Crystal & Symmetry & Functional & Computed smallest direct band-gap energy Eg,dir [eV] \\
\hline
Mg13ZnSe14 & P3m1 & hybrid DFT (HSE06) & 1.62 \\